First-principles data

| Compound | Space group | Method | Result |
|---|---|---|---|
| GaS | P-6m2 | r2SCAN+rVV10 and r2SCAN | elastic constant (C11) 124 GPa; elastic constant (C12) 33.6 GPa; elastic constant (C13) 10.6 GPa; elastic constant (C33) 34.4 GPa; elastic constant (C44) 10.2 GPa |
| TeOF2 | P21 | DFT-r2SCAN | elastic constant (C46) -4.9 GPa |
| Sn2Zn2Sb3P | C2 | r2SCAN+rVV10 and r2SCAN | elastic constant (C46) 0.0 GPa |
| Mn5LaSr4O13 | Pm | r2SCAN+U and HSE06 | elastic constant (C44) 92.3 GPa; elastic constant (C55) 77.2 GPa; elastic constant (C66) 86.8 GPa; elastic constant (C15) 6.2 GPa; elastic constant (C25) -7.2 GPa; elastic constant (C35) -14.7 GPa |
| SrB5O7F3 | Cmc21 | DFT-r2SCAN | elastic constant (C11) 201 GPa; elastic constant (C12) 3.4 GPa; elastic constant (C13) 11.3 GPa; elastic constant (C22) 86.1 GPa; elastic constant (C23) 7.1 GPa; elastic constant (C33) 59.7 GPa |
| MnCr2SnO6 | R3 | r2SCAN+U and HSE06 | elastic constant (C15) 0.4 GPa |
| ferroelectric cesium dihydrogen phosphate | - | DFT-r2SCAN | elastic constant (C44) 9.6 GPa; elastic constant (C55) 5.0 GPa; elastic constant (C66) 9.2 GPa; elastic constant (C15) 3.9 GPa; elastic constant (C25) 0.1 GPa; elastic constant (C35) 3.7 GPa |
| Sr2InAlO5 | Cmc21 | DFT-r2SCAN | elastic constant (C44) 60.2 GPa; elastic constant (C55) 60.1 GPa; elastic constant (C66) 72.2 GPa |
| GaMg2SbO6 | R3 | DFT-r2SCAN | elastic constant (C15) 11.8 GPa |
| Ca4Sb2Te | I-42d | r2SCAN+rVV10 and r2SCAN | elastic constant (C11) 88.2 GPa; elastic constant (C12) 20.8 GPa; elastic constant (C13) 19.8 GPa; elastic constant (C33) 84.9 GPa; elastic constant (C44) 22.6 GPa; elastic constant (C66) 23.9 GPa |
| langasite-type BNGS | - | DFT-r2SCAN | elastic constant (C11) 150 GPa; elastic constant (C12) 64.4 GPa; elastic constant (C13) 74.5 GPa; elastic constant (C33) 170 GPa; elastic constant (C44) 57.2 GPa; elastic constant (C14) -4.6 GPa |
| GaAg2BS4 | I-4 | DFT-r2SCAN | elastic constant (C11) 112 GPa; elastic constant (C12) 68.6 GPa; elastic constant (C13) 69.5 GPa; elastic constant (C33) 94.3 GPa; elastic constant (C44) 18.6 GPa; elastic constant (C66) 36.2 GPa |
| TaCu3Se2S2 | Cmm2 | DFT-r2SCAN | elastic constant (C44) 20.1 GPa; elastic constant (C55) 19.7 GPa; elastic constant (C66) 36.2 GPa |
| ordered In0.875Al0.125As | F-43m | r2SCAN+rVV10 and r2SCAN | elastic constant (C11) 88.1 GPa; elastic constant (C12) 49.3 GPa; elastic constant (C44) 40.3 GPa |
| ordered W0.75Mo0.25Se2 | P-6m2 | r2SCAN+rVV10 and r2SCAN | elastic constant (C11) 199 GPa; elastic constant (C12) 43.4 GPa; elastic constant (C13) 11.1 GPa; elastic constant (C33) 48.3 GPa; elastic constant (C44) 16.1 GPa |
| Y3Ga5SiO14 | P3 | DFT-r2SCAN | elastic constant (C15) 16.3 GPa |
| β-manganese sulfide | F-43m | r2SCAN and HSE06 | elastic constant (C11) 75.0 GPa; elastic constant (C12) 52.6 GPa; elastic constant (C44) 25.1 GPa |
| WTiZnBa3O9 | P63mc | DFT-r2SCAN | elastic constant (C11) 201 GPa; elastic constant (C12) 96.4 GPa; elastic constant (C13) 68.2 GPa; elastic constant (C33) 242 GPa; elastic constant (C44) 39.4 GPa |
| Ca6Ni5O15 | P21 | r2SCAN+U and HSE06 | elastic constant (C44) 46.2 GPa; elastic constant (C55) 84.6 GPa; elastic constant (C66) 61.2 GPa; elastic constant (C15) -12.3 GPa; elastic constant (C25) -0.3 GPa; elastic constant (C35) -26.8 GPa |
| KYGeS4 | P21 | r2SCAN+rVV10 and r2SCAN | elastic constant (C46) 0.4 GPa |
| Ag2HgGeSe2S2 | C2 | r2SCAN+rVV10 and r2SCAN | elastic constant (C44) 14.4 GPa; elastic constant (C55) 11.5 GPa; elastic constant (C66) 19.5 GPa; elastic constant (C15) -4.9 GPa; elastic constant (C25) -1.4 GPa; elastic constant (C35) 5.2 GPa |
| GaSiAsS | P3m1 | r2SCAN+rVV10 and r2SCAN | elastic constant (C11) 137 GPa; elastic constant (C12) 30.2 GPa; elastic constant (C13) 12.1 GPa; elastic constant (C33) 27.6 GPa; elastic constant (C44) 8.8 GPa; elastic constant (C14) -5.1 GPa |
| Ga3AsS3 | Cm | DFT-r2SCAN | elastic constant (C46) 3.7 GPa |
| LiK2BO3 | C2 | DFT-r2SCAN | elastic constant (C46) -0.3 GPa |